## CaMg2Zn [P4/nmm]
r2SCAN meta-GGA results
quadrupole coupling size (Zn): 10.9 MHz
highest NQR line (Zn): 3.26 MHz

## RbScVBr6 [P-31c]
r²SCAN+U+rVV10 results
quadrupole coupling size (Sc): 0.142 MHz
highest NQR line (Sc): 0.031 MHz
field gradient Vzz (V): -0.027 ×10²¹ V/m²
field gradient's asymmetry (V): 0.00
quadrupole coupling size (V): 0.034 MHz
highest NQR line (V): 0.007 MHz

## Cs2TcOBr5 [I4mm]
r²SCAN+rVV10 results
quadrupole coupling size (Tc): 65.7 MHz
highest NQR line (Tc): 11.0 MHz
field gradient Vzz (O): -5.63 ×10²¹ V/m²
field gradient's asymmetry (O): 0.00
quadrupole coupling size (O): 3.48 MHz
highest NQR line (O): 1.04 MHz

## NbV2W [P4/mmm]
r2SCAN meta-GGA results
quadrupole coupling size (V): 0.725 MHz
highest NQR line (V): 0.155 MHz
field gradient Vzz (W): 1.31 ×10²¹ V/m²
field gradient's asymmetry (W): 0.00

## Rb4OBr2 [I4/mmm]
r²SCAN+rVV10 results
quadrupole coupling size (Br): 18.6 MHz
highest NQR line (Br): 9.30 MHz

## CsRb2BO3 [Pmmn]
r2SCAN meta-GGA results
quadrupole coupling size (Rb): 19.2 MHz
highest NQR line (Rb): 9.74 MHz
field gradient Vzz (B): 2.61 ×10²¹ V/m²
field gradient's asymmetry (B): 0.07
quadrupole coupling size (B): 2.57 MHz
highest NQR line (B): 1.28 MHz

## ZrTaGa2 [Pnma]
r2SCAN meta-GGA results
quadrupole coupling size (Ta): 818 MHz
highest NQR line (Ta): 170 MHz

## BaCaRh2Ge2 [P4mm]
r²SCAN+rVV10 results
quadrupole coupling size (Ca): 0.706 MHz
highest NQR line (Ca): 0.151 MHz
field gradient Vzz (Rh): 1.16 ×10²¹ V/m²
field gradient's asymmetry (Rh): 0.92